DFT results

With r2SCAN on HSE06 geometries, we obtain for Li on Zr's site in monoclinic ZrO2 (space group P21/c) (charge -2, spin 1/2, about C1 symmetry, nucleus: Zr with 7 O at 2.05 to 2.27 Å, 4.77 Å from the atom with the most spin) (remark: this charge is never the stable one; the isotropic part lacks core polarization; in a test radical the isotropic part was over 25% off the all-electron value) an axial ⁹¹Zr hyperfine coupling b (A∥ = a + 2b) of -0.84 MHz.
Calculations on phosphorus at an interstitial site in HfN (space group Fm-3m) (P takes a site of N and pushes that atom out, under 1 bar each of PH3 and H2, if no compound forms) with PBEsol on rescaled r2SCAN geometries (remark: not checked against measurements; the small cell strains the interstitial, raising its energy) yield a log10 of the solubility in P atoms per host atom (100 °C) of -83.4, a log10 of the solubility in P atoms per host atom (400 °C) of -45.8 and a log10 of the solubility in P atoms per host atom (800 °C) of -28.3.
Calculations on the gas-phase reaction of cobalt acetylacetonate, Co(acac)2, with atomic oxygen to form Co(CH3C(O)CHC(CH2)O)(acac) and OH (acac: acetylacetonate) with PBE0-D3(BJ)//ωB97X-D3(BJ) (remark: the same calculation in ωB97M-V missed its lab check on transition metals' reaction enthalpies) yield a reaction enthalpy at 298 K of -45.4 kJ/mol.
Calculations on Os migration by the vacancy mechanism in RuAl (space group Pm-3m) (on Ru's site, paired with a vacancy of Ru) with RPBE on r2SCAN geometries (remark: not checked against measurements; activation energies built on it missed their lab check) yield a migration barrier (in all three dimensions) of 2.39 eV and a top of the highest hop in which the guest moves (above the lowest guest-vacancy pair) of 2.39 eV.
Calculations on an O atom (neighbours Zn at 1.92 Å (which has 4 O), In at 2.04 Å (4 O), In at 2.11 Å (5 O); 3.0 Å from the defect) at an O vacancy (charge 0; the missing O was bonded to 2 In and 1 Ga; nearest metals Ga at 1.6 Å, In at 1.8 Å, In at 2.4 Å, Ga at 3.4 Å and In at 3.6 Å) in amorphous InGaZnO4 of low density (4.75 g/cm³) (1 eV broadening, energy scale calibrated to ZnO's measured peak) with r2SCAN with half a core hole (remark: such values missed their lab check; a learned potential made the glass) yield an onset of the O K-edge absorption (where the cross-section reaches 0.25 Mb) of 531.04 eV, a centroid of the O K-edge absorption (over 528 to 548 eV) of 538.34 eV, a peak energy of the O K-edge absorption (1st of 4 peaks) of 534.1 eV, a peak energy of the O K-edge absorption (2nd of 4 peaks) of 536.2 eV, a peak energy of the O K-edge absorption (3rd of 4 peaks) of 538.2 eV and a peak energy of the O K-edge absorption (4th of 4 peaks) of 545.4 eV.
With PBEsol on rescaled r2SCAN geometries, we obtain for an unsupported (101) film with a thickness of 1.19 nm, made of MoSi2 (space group I4/mmm) (12 atomic layers, both faces Si-terminated and cut 0.99 Å above the next Mo layer, with 7.4 N atoms/nm² adsorbed in an ordered layer on the top face, 300 K, current along [010]) (remark: not checked against measurements; partly reconstructed from the ideal cut) a ballistic conductance per width of 5.46 G₀/nm, a ballistic conductance per cross-sectional area of 0.357 ×10¹⁵ S/m², a ratio to the bulk's ballistic conductance per area of 3.04, a ratio to the bulk's conductivity (at the same constant relaxation time) of 1.44 and a ratio to the clean film's ballistic conductance (along the same crystal direction) of 0.720.
With DD-RSH-CAM, we obtain for a carbon dopant on a selenium site in MgZn3Se4 (space group P-43m) (an ordered alloy) a distance from the C atom to its nearest neighbour, Se (charge +1) of 1.95 Å, a displacement of the C atom from the lattice site (charge +1) of 1.27 Å, a distance from the C atom to its nearest neighbour, Zn (charge 0) of 2.08 Å, a displacement of the C atom from the lattice site (charge 0) of 0.12 Å, a distance from the C atom to its nearest neighbour, Zn (charge -1) of 2.01 Å and a displacement of the C atom from the lattice site (charge -1) of 0.11 Å.
Calculations on an O atom (neighbours Zn at 2.02 Å (which has 5 O), Zn at 2.13 Å (5 O), In at 2.17 Å (5 O), In at 2.19 Å (5 O); 2.45 Å from the defect) at an O vacancy (charge 0; the missing O was bonded to 2 In and 3 Zn; nearest metals Zn at 2.0 Å, In at 2.0 Å, Zn at 2.1 Å, In at 2.2 Å and Zn at 2.5 Å) in indium zinc oxide (amorphous, 1 In per 2 Zn) with r2SCAN with a full core hole (remark: such values missed their lab check; a learned potential made the glass; it may ionize in a larger cell) yield a shift of the onset of the O K-edge absorption (relative to the same atom without the defect) of -0.24 eV and a shift of the centroid of the O K-edge absorption (relative to the same atom without the defect) of 0.00 eV.
With RPBE on r2SCAN geometries, we obtain for vacancy-mediated lithium diffusion in NiSi2 (space group Fm-3m) (on Si's site, paired with a vacancy of Si) (remark: the same calculation in r2SCAN missed its lab check; may not be converged with the cell's size; an upper bound) an activation energy of diffusion at a fixed vacancy concentration of 1.49 eV.
Calculations on CH3CHOH adsorbed on Ir(111) precovered with 1.9 (MeCp) per nm² (1.61 nm² cell) with optB88-vdW//rev-vdW-DF2 (remark: the same calculation in rev-vdW-DF2 missed its lab check on clean surfaces; the clean surface's cell may differ in width) yield a change in adsorption energy from the clean surface (positive if weaker) of 0.09 eV.
With ωB97M-V/SMD//B3LYP-D4, we obtain for the sixth intermediate in the aqueous cleavage of the Si-N bond of SiF2-NH in the ring SiF2NH(SiH2NH) (a cluster model of silicon nitride) by water (helped by H3PO4) (3 further explicit waters, etchant at 1 mol/L, associative path; at this point: adduct) a Si-N Wiberg bond order (bond to the leaving group) of 0.35, an intrinsic atomic orbital charge on the central Si of 1.93 e, an intrinsic atomic orbital charge on the leaving N of -0.97 e and a Si-O Wiberg bond order (new bond) of 0.72.
Calculations on a Zn atom (bonded to 4 O; 3.85 Å from the defect) at an O vacancy (charge 0; the missing O was bonded to 2 In and 1 Ga; nearest metals In at 1.5 Å, In at 2.0 Å, Ga at 2.1 Å, Ga at 3.2 Å and Zn at 3.4 Å) in In-Ga-Zn oxide (amorphous, 2:1:2 metal atomic ratio) with r2SCAN meta-GGA (remark: not checked against measurements; a learned potential made the glass; with the core hole its sign may differ) yield an initial-state Zn 1s binding-energy shift (relative to its element's mean in the defect-free film) of -0.09 eV and an initial-state Zn 1s binding-energy shift (relative to the same atom without the defect) of 0.02 eV.